orthorhombic HfSnO4 (Cmmm, no. 65) by BEEF-vdW → volume 12.8 Å3/atom